We ran r2SCAN on an O atom (neighbours Ga at 1.85 Å (which has 4 O), Zn at 2.00 Å (4 O), In at 2.11 Å (5 O)) in low-density amorphous InGaZnO₄ (4.75 g/cm³) (undefected host, quenched structure no. 1) (remark: not checked against measurements; a learned potential made the glass) and found that its initial-state O 1s binding-energy shift (relative to its element's mean in the defect-free film) is -0.09 eV.
When an O atom (bonded to 3 In and 1 Zn; to 3 In without the defect; 2.22 Å from the defect) at an O vacancy holding one H (charge +1; as H on metal; the missing O was bonded to 1 In and 3 Zn; nearest metals Zn at 2.0 Å, Zn at 2.1 Å, Zn at 2.4 Å, In at 2.5 Å and In at 3.0 Å) in a-In–Ga–Zn–O with cation ratio In:Ga:Zn = 3:1:1 is calculated with r2SCAN (remark: not checked against measurements; a learned potential made the glass; without the cell's charged background, about 0.2 eV higher per unit of positive charge; with the core hole its sign may differ), the initial-state O 1s binding-energy shift (relative to its element's mean in the defect-free film) is 0.50 eV and the initial-state O 1s binding-energy shift (relative to the same atom without the defect) is 0.47 eV.
We ran r2SCAN on an O atom (bonded to 1 In, 1 Ga and 1 Zn; 2.79 Å from the defect) at an O vacancy holding one H (charge -1; as H on metal; the missing O was bonded to 2 Ga and 1 Zn; nearest metals Zn at 1.2 Å, Ga at 1.8 Å, Ga at 2.2 Å, Zn at 3.1 Å and Zn at 3.6 Å) in amorphous In-Ga-Zn oxide (In:Ga:Zn = 1:3:2) (remark: not checked against measurements; a learned potential made the glass; metals trap two of the electrons, and in HSE06 such forms are almost never as stable as charge +1; includes a lasting rearrangement of the glass; without the cell's charged background, about 0.2 eV higher per unit of positive charge; with the core hole its sign may differ) and found that its initial-state O 1s binding-energy shift (relative to its element's mean in the defect-free film) is -0.25 eV and its initial-state O 1s binding-energy shift (relative to the same atom without the defect) is -0.02 eV.
We ran r2SCAN on an O atom (of a hydroxyl; neighbours Ga at 1.89 Å (which has 3 O), In at 2.16 Å (7 O); H at 0.980 Å; 0.98 Å from the defect) at an O vacancy holding two H (charge +2; as one H on metal and a hydroxyl; the missing O was bonded to 1 In and 2 Ga; nearest metals Ga at 1.6 Å, In at 2.1 Å, Ga at 2.7 Å, Ga at 3.0 Å and In at 3.2 Å) in amorphous In-Ga mixed oxide with a molar In-to-Ga ratio of 1:1 (remark: not checked against measurements; a learned potential made the glass; without the cell's charged background, about 0.2 eV higher per unit of positive charge; with the core hole its sign may differ) and found that its initial-state O 1s binding-energy shift (relative to its element's mean in the defect-free film) is 0.92 eV and its initial-state O 1s binding-energy shift (relative to the same atom without the defect) is 1.42 eV.
When an O atom (bonded to 2 In and 2 Zn; to 1 In and 3 Zn without the defect; 3.72 Å from the defect) at an O vacancy holding one H (charge +1; as H on metal; the missing O was bonded to 1 In, 1 Ga and 1 Zn; nearest metals Zn at 1.7 Å, In at 2.1 Å, Ga at 2.5 Å, Ga at 3.0 Å and Zn at 3.6 Å) in a-In–Ga–Zn–O with cation ratio In:Ga:Zn = 2:1:1 is calculated with r2SCAN (remark: not checked against measurements; a learned potential made the glass; includes a lasting rearrangement of the glass; without the cell's charged background, about 0.2 eV higher per unit of positive charge; with the core hole its sign may differ), the initial-state O 1s binding-energy shift (relative to its element's mean in the defect-free film) is 0.22 eV and the initial-state O 1s binding-energy shift (relative to the same atom without the defect) is 0.19 eV.
We ran r2SCAN on an O atom (bonded to 3 Ga; 2.66 Å from the defect) at interstitial H (charge -1; as a hydroxyl; nearest metals Ga at 2.4 Å, Ga at 2.4 Å, Ga at 2.5 Å, Ga at 2.8 Å and Ga at 3.2 Å) in amorphous Ga2O3 (remark: not checked against measurements; a learned potential made the glass; metals trap two of the electrons, and in HSE06 such forms are almost never as stable as charge +1; includes a lasting rearrangement of the glass; without the cell's charged background, about 0.2 eV higher per unit of positive charge; with the core hole its sign may differ) and found that its initial-state O 1s binding-energy shift (relative to its element's mean in the defect-free film) is 0.35 eV and its initial-state O 1s binding-energy shift (relative to the same atom without the defect) is 0.10 eV.
We ran r2SCAN on an O atom (bonded to 2 Ga and 1 Zn; to 1 Ga and 2 Zn without the defect; 2.17 Å from the defect) at an O vacancy holding two H (charge 0; as two H on metals; the missing O was bonded to 2 Ga and 1 Zn; nearest metals Zn at 1.9 Å, Ga at 1.9 Å, Ga at 2.1 Å, Ga at 3.0 Å and Ga at 3.1 Å) in a-In–Ga–Zn–O with cation ratio In:Ga:Zn = 1:1:4 (remark: not checked against measurements; a learned potential made the glass; includes a lasting rearrangement of the glass; with the core hole its sign may differ) and found that its initial-state O 1s binding-energy shift (relative to its element's mean in the defect-free film) is -0.01 eV and its initial-state O 1s binding-energy shift (relative to the same atom without the defect) is 0.33 eV.
We ran r2SCAN on an O atom (bonded to 2 Ga and 1 Zn; 3.21 Å from the defect) at an O vacancy holding one H (charge -1; as H on metal; the missing O was bonded to 2 Ga and 1 Zn; nearest metals Ga at 1.7 Å, Zn at 1.8 Å, Ga at 2.5 Å, Zn at 3.1 Å and Zn at 3.3 Å) in amorphous Ga-Zn mixed oxide with a molar Ga-to-Zn ratio of 1:5 (remark: not checked against measurements; a learned potential made the glass; metals trap two of the electrons, and in HSE06 such forms are almost never as stable as charge +1; without the cell's charged background, about 0.2 eV higher per unit of positive charge; with the core hole its sign may differ) and found that its initial-state O 1s binding-energy shift (relative to its element's mean in the defect-free film) is -0.08 eV and its initial-state O 1s binding-energy shift (relative to the same atom without the defect) is -0.10 eV.
When an O atom (bonded to 2 Ga and 1 Zn; 3.13 Å from the defect) at interstitial H (charge +1; as a hydroxyl; nearest metals Ga at 2.4 Å, In at 2.5 Å, Zn at 2.8 Å, Ga at 2.9 Å and In at 3.4 Å) in a-In–Ga–Zn–O with cation ratio In:Ga:Zn = 2:2:1 is calculated with r2SCAN (remark: not checked against measurements; a learned potential made the glass; without the cell's charged background, about 0.2 eV higher per unit of positive charge; with the core hole its sign may differ), the initial-state O 1s binding-energy shift (relative to its element's mean in the defect-free film) is 0.33 eV and the initial-state O 1s binding-energy shift (relative to the same atom without the defect) is 0.43 eV.
We ran r2SCAN on an O atom (bonded to 3 In and 1 Ga; 3.60 Å from the defect) at an O vacancy (charge +2; the missing O was bonded to 3 In and 1 Zn; nearest metals Zn at 2.1 Å, In at 2.4 Å, In at 2.7 Å, In at 2.8 Å and Ga at 3.2 Å) in amorphous In-Ga-Zn oxide (In:Ga:Zn = 4:1:1) (remark: not checked against measurements; a learned potential made the glass; includes a lasting rearrangement of the glass; without the cell's charged background, about 0.2 eV higher per unit of positive charge; with the core hole its sign may differ) and found that its initial-state O 1s binding-energy shift (relative to its element's mean in the defect-free film) is 0.13 eV and its initial-state O 1s binding-energy shift (relative to the same atom without the defect) is -0.07 eV.
We ran r2SCAN on an O atom (bonded to 3 In and 1 Zn; to 4 In and 1 Zn without the defect; 3.99 Å from the defect) at an O vacancy (charge 0; the missing O was bonded to 3 In; nearest metals In at 1.7 Å, In at 1.8 Å, In at 2.8 Å, In at 3.3 Å and In at 3.7 Å) in amorphous In-Zn oxide (In:Zn = 2:1) (remark: not checked against measurements; a learned potential made the glass; with the core hole its sign may differ) and found that its initial-state O 1s binding-energy shift (relative to its element's mean in the defect-free film) is -0.04 eV and its initial-state O 1s binding-energy shift (relative to the same atom without the defect) is -0.21 eV.
We ran r2SCAN on an O atom (bonded to 2 In and 2 Zn; 3.94 Å from the defect) at an O vacancy holding two H (charge +2; as one H on metal and a hydroxyl; the missing O was bonded to 4 In; nearest metals In at 2.0 Å, In at 2.1 Å, In at 2.4 Å, In at 2.6 Å and In at 3.5 Å) in amorphous In-Zn oxide (In:Zn = 1:1) (remark: not checked against measurements; a learned potential made the glass; without the cell's charged background, about 0.2 eV higher per unit of positive charge; with the core hole its sign may differ) and found that its initial-state O 1s binding-energy shift (relative to its element's mean in the defect-free film) is 0.51 eV and its initial-state O 1s binding-energy shift (relative to the same atom without the defect) is 0.09 eV.
When an O atom (bonded to 1 In and 3 Zn; 3.28 Å from the defect) (the lower in shift of 2 such) at an O vacancy holding one H (charge -1; as H on metal; the missing O was bonded to 4 Zn; nearest metals Zn at 1.3 Å, Zn at 1.7 Å, Zn at 1.7 Å, Zn at 2.8 Å and In at 3.3 Å) in amorphous In-Zn mixed oxide with a molar In-to-Zn ratio of 1:3 is calculated with r2SCAN (remark: not checked against measurements; a learned potential made the glass; it may ionize in a larger cell; metals trap two of the electrons, and in HSE06 such forms are almost never as stable as charge +1; includes a lasting rearrangement of the glass; without the cell's charged background, about 0.2 eV higher per unit of positive charge; with the core hole its sign may differ), the initial-state O 1s binding-energy shift (relative to its element's mean in the defect-free film) is -0.46 eV and the initial-state O 1s binding-energy shift (relative to the same atom without the defect) is -0.08 eV.
When an O atom (bonded to 3 In and 1 Zn; 2.64 Å from the defect) at an O vacancy holding one H (charge +1; as H on metal; the missing O was bonded to 4 In and 1 Zn; nearest metals Zn at 1.9 Å, In at 2.4 Å, In at 2.6 Å, In at 2.8 Å and In at 2.8 Å) in amorphous In-Zn mixed oxide with a molar In-to-Zn ratio of 5:1 is calculated with r2SCAN (remark: not checked against measurements; a learned potential made the glass; without the cell's charged background, about 0.2 eV higher per unit of positive charge; with the core hole its sign may differ), the initial-state O 1s binding-energy shift (relative to its element's mean in the defect-free film) is 0.68 eV and the initial-state O 1s binding-energy shift (relative to the same atom without the defect) is 0.32 eV.
When an O atom (bonded to 1 In and 2 Ga; 3.27 Å from the defect) at interstitial H (charge +1; as a hydroxyl; nearest metals Zn at 2.5 Å, Zn at 2.7 Å, Zn at 2.8 Å, In at 2.9 Å and Ga at 3.6 Å) in amorphous In-Ga-Zn oxide (In:Ga:Zn = 4:2:3) is calculated with r2SCAN (remark: not checked against measurements; a learned potential made the glass; without the cell's charged background, about 0.2 eV higher per unit of positive charge; with the core hole its sign may differ), the initial-state O 1s binding-energy shift (relative to its element's mean in the defect-free film) is 0.37 eV and the initial-state O 1s binding-energy shift (relative to the same atom without the defect) is 0.01 eV.
When an O atom (bonded to 1 Ga and 2 Zn; 1.52 Å from the defect) at interstitial H (charge +1; as a hydroxyl; nearest metals Ga at 2.4 Å, Ga at 2.5 Å, Ga at 2.5 Å, Zn at 2.6 Å and Zn at 2.7 Å) in amorphous Ga-Zn oxide (Ga:Zn = 1:1) is calculated with r2SCAN (remark: not checked against measurements; a learned potential made the glass; without the cell's charged background, about 0.2 eV higher per unit of positive charge; with the core hole its sign may differ), the initial-state O 1s binding-energy shift (relative to its element's mean in the defect-free film) is 0.60 eV and the initial-state O 1s binding-energy shift (relative to the same atom without the defect) is 0.82 eV.